CoPdCu2In (P3m1) (same cell size and shape as CoPdAu2In) was studied in DFT-PBEsol, where its DOS within ~0.2 eV of E_F equals 1.081 states/eV per atom, its spin polarisation of the electronic states near the Fermi level equals -61.97 % and its maximum spin magnetic moment on a single atom equals 1.941 μ_B.
Within r2SCAN+rVV10, Ti3Te4 (R-3m) is found to have a DOS within ~0.2 eV of E_F of 0.675 states/eV per atom, a spin polarisation of the electronic states near the Fermi level of 83.80 % and a maximum spin magnetic moment on a single atom of 1.550 μ_B.
Ta2WZrC4 (Cmmm) (on the lattice of Ta2WTiC4) was studied in DFT-HSE06, where its DOS within ~0.2 eV of E_F equals 0.235 states/eV per atom.
HfSnSe3Te (P3m1) was studied in rVV10, where its DOS within ~0.2 eV of E_F equals 0.135 states/eV per atom, its Voigt–Reuss–Hill shear modulus equals 17.26 GPa, its E_Hill equals 44.05 GPa, its elastic stiffness constant C11 equals 88.17 GPa, its elastic stiffness constant C12 equals 25.51 GPa and its elastic stiffness constant C13 equals 14.69 GPa.
RuNi (P4/nmm) was studied in DFT-HSE06, where its DOS within ~0.2 eV of E_F equals 0.977 states/eV per atom and its mean carrier speed at the Fermi energy equals 4.903 10⁵ m/s.
Within DFT-HSE06, ScZrRuFe (F-43m) (-0.75% biaxial strain in the (001) plane) is found to have a DOS within ~0.2 eV of E_F of 0.382 states/eV per atom, a mean carrier speed at the Fermi energy of 7.222 10⁵ m/s, an E_strained − E_unstrained of 1.975 meV per atom and an avg. in-plane stress (+ = tension) of -2.754 GPa.
Within DFT-HSE06, SrLaRu (Cmcm) is found to have a DOS within ~0.2 eV of E_F of 0.974 states/eV per atom.
SrFe2PAs (I4mm) was studied in DFT (LDA), where its DOS within ~0.2 eV of E_F equals 0.527 states/eV per atom.
In5P2AsN2 (R3m) was studied in DFT-HSE06, where its DOS within ~0.2 eV of E_F equals 0.060 states/eV per atom.
CsCl-type RhAl (-1% isotropic strain within the (110) plane) was studied in GW (G₀W₀@PBEsol), where its DOS within ~0.2 eV of E_F equals 0.228 states/eV per atom and its mean carrier speed at the Fermi energy equals 5.815 10⁵ m/s.
RuNiAl2 (Fm-3m) was studied in MS1, where its DOS within ~0.2 eV of E_F equals 0.385 states/eV per atom and its mean carrier speed at the Fermi energy equals 4.262 10⁵ m/s.
CuZnGa (P-62m) was studied in LAK, where its DOS within ~0.2 eV of E_F equals 0.201 states/eV per atom.